crystal & symmetry & theory & result & lab value \\
\hline
CrNaCs$_2$F$_6$ & Fm-3m & r2SCAN+U & ρ 4.61 g/cm³; energy above the lowest-energy combination of other phases -37 meV/atom & - \\
AlZr$_3$Ge$_2$Si$_3$ & Fdd2 & r2SCAN & ρ 5.60 g/cm³; energy above the lowest-energy combination of other phases 180 meV/atom; cohesive energy of the solid 5.19 eV/atom; density of states at the Fermi level 0.35 per eV per atom & - \\
VTa$_2$Te$_2$ & I4/mmm & r2SCAN+rVV10 & ρ 10.37 g/cm³; cohesive energy of the solid 5.58 eV/atom; density of states at the Fermi level 0.623 per eV per atom & - \\
Al$_{18}$AsN$_{17}$ & Fmm2 & r2SCAN & ρ 3.37 g/cm³; energy above the lowest-energy combination of other phases 113 meV/atom; cohesive energy of the solid 5.60 eV/atom & - \\
AlZnPd$_2$ & Fm-3m & r2SCAN & ρ 9.02 g/cm³; energy above the lowest-energy combination of other phases 12 meV/atom; cohesive energy of the solid 4.06 eV/atom; density of states at the Fermi level 0.34 per eV per atom & - \\
Ca2(O2)(OH)2 & R-3m & r2SCAN & ρ 2.54 g/cm³; energy above the lowest-energy combination of other phases 51 meV/atom; cohesive energy of the solid 4.55 eV/atom & - \\
In$_4$Nb & Im-3m & r2SCAN & ρ 6.60 g/cm³; energy above the lowest-energy combination of other phases 85 meV/atom; cohesive energy of the solid 3.22 eV/atom; density of states at the Fermi level 0.36 per eV per atom & - \\
Zr$_4$Li$_8$AsN$_7$ & P3m1 & r2SCAN & ρ 4.35 g/cm³; cohesive energy of the solid 4.75 eV/atom & - \\
Ta2O5 & I4/mmm & r2SCAN & ρ 7.40 g/cm³; energy above the lowest-energy combination of other phases 41 meV/atom; cohesive energy of the solid 7.31 eV/atom & Ta2O5 (orthorhombic): density = 8 g/cm³; Ta2O5 (phase not stated): cohesive energy = 7.16 eV per atom (atomization enthalpy at 298 K, from measured heats, thermochemical cycle) \\
Zn$_4$B$_6$O$_{12}$S & I-43m & r2SCAN & ρ 4.13 g/cm³; energy above the lowest-energy combination of other phases -28 meV/atom; cohesive energy of the solid 5.74 eV/atom & - \\
MoNb$_5$Na$_6$OF$_{35}$ & P1 & optB86b-vdW & ρ 3.30 g/cm³; energy above the lowest-energy combination of other phases 32 meV/atom & - \\
CoTiSbO6 & Cmm2 & r2SCAN+U & ρ 5.83 g/cm³ & - \\
CdLa$_2$As$_2$P$_2$ & C222 & r2SCAN & ρ 5.72 g/cm³; cohesive energy of the solid 4.11 eV/atom; density of states at the Fermi level 0.212 per eV per atom & - \\
Th$_3$Ni$_4$O$_4$ & I4/mmm & r2SCAN & ρ 9.91 g/cm³; cohesive energy of the solid 6.55 eV/atom; density of states at the Fermi level 0.536 per eV per atom & - \\
Hf$_7$O$_8$N$_4$ & P-1 & r2SCAN & ρ 10.46 g/cm³; energy above the lowest-energy combination of other phases 58 meV/atom; cohesive energy of the solid 7.61 eV/atom & - \\
Ir$_2$RuTi$_2$Ge$_2$ & R3m & r2SCAN & ρ 11.22 g/cm³; energy above the lowest-energy combination of other phases -63 meV/atom; cohesive energy of the solid 6.21 eV/atom & - \\
Ga$_2$CoFe$_4$ & R-3m & r2SCAN & ρ 8.26 g/cm³; energy above the lowest-energy combination of other phases 64 meV/atom; cohesive energy of the solid 4.25 eV/atom; density of states at the Fermi level 0.61 per eV per atom & - \\
VKRbSeO$_5$F & P2$_1$/c & r2SCAN & ρ 3.14 g/cm³; energy above the lowest-energy combination of other phases 49 meV/atom; cohesive energy of the solid 4.45 eV/atom & - \\
Ni$_3$GeSi$_5$ & Imm2 & r2SCAN & ρ 5.35 g/cm³; energy above the lowest-energy combination of other phases 46 meV/atom; cohesive energy of the solid 4.87 eV/atom; density of states at the Fermi level 0.27 per eV per atom & - \\
SnHf$_3$O$_8$ & P-1 & r2SCAN & ρ 9.34 g/cm³; energy above the lowest-energy combination of other phases 42 meV/atom; cohesive energy of the solid 7.05 eV/atom & - \\
Co4Mn3CrS8 & P-4 & r2SCAN & ρ 3.82 g/cm³; energy above the lowest-energy combination of other phases 63 meV/atom; cohesive energy of the solid 4.24 eV/atom & - \\
Re$_3$Ru$_2$O$_{12}$ & Cmm2 & r2SCAN & ρ 8.58 g/cm³; energy above the lowest-energy combination of other phases 90 meV/atom; cohesive energy of the solid 5.55 eV/atom; density of states at the Fermi level 0.14 per eV per atom & - \\
Mo$_7$TaGdCa$_8$Sr$_7$Ba$_8$O$_{48}$ & P1 & r2SCAN & ρ 5.53 g/cm³; energy above the lowest-energy combination of other phases 22 meV/atom; cohesive energy of the solid 5.90 eV/atom & - \\
Al$_{10}$Tc$_9$Ge$_8$ & I4mm & r2SCAN & ρ 7.54 g/cm³; energy above the lowest-energy combination of other phases 6 meV/atom; cohesive energy of the solid 5.03 eV/atom; density of states at the Fermi level 0.20 per eV per atom & - \\
W$_4$Ti$_3$CsSi$_{14}$N$_{28}$ & P-6 & r2SCAN & ρ 4.50 g/cm³; energy above the lowest-energy combination of other phases 66 meV/atom; cohesive energy of the solid 6.09 eV/atom; density of states at the Fermi level 0.08 per eV per atom & - \\
Ta$_{10}$Te$_5$Se$_{13}$ & Cm & r2SCAN+rVV10 & ρ 9.24 g/cm³; energy above the lowest-energy combination of other phases 23 meV/atom; cohesive energy of the solid 5.44 eV/atom; density of states at the Fermi level 0.35 per eV per atom & - \\
CsCl-type AlRu & - & r2SCAN & ρ 8.02 g/cm³; energy above the lowest-energy combination of other phases -74 meV/atom; cohesive energy of the solid 5.66 eV/atom; density of states at the Fermi level 0.77 per eV per atom & density = 7.87 g/cm³ (CsCl type (B2), theoretical density) \\
CoNiPt2 & P4/mmm & r2SCAN & ρ 15.84 g/cm³; energy above the lowest-energy combination of other phases -4 meV/atom; cohesive energy of the solid 5.33 eV/atom; density of states at the Fermi level 0.72 per eV per atom & - \\
Sn5As6 & P-3m1 & r2SCAN & ρ 5.93 g/cm³; energy above the lowest-energy combination of other phases 128 meV/atom; cohesive energy of the solid 2.99 eV/atom; density of states at the Fermi level 0.35 per eV per atom & - \\
SnIn$_4$Mg$_2$Na$_8$GeTeSe$_4$S$_{11}$ & P1 & r2SCAN & ρ 3.17 g/cm³; energy above the lowest-energy combination of other phases 46 meV/atom; cohesive energy of the solid 3.36 eV/atom & - \\
B16C9N13 & P-3 & r2SCAN & ρ 2.09 g/cm³; energy above the lowest-energy combination of other phases 70 meV/atom; cohesive energy of the solid 6.93 eV/atom & - \\
V$_2$AlO$_4$ & Cmmm & r2SCAN & ρ 4.52 g/cm³; cohesive energy of the solid 6.18 eV/atom; density of states at the Fermi level 0.188 per eV per atom & - \\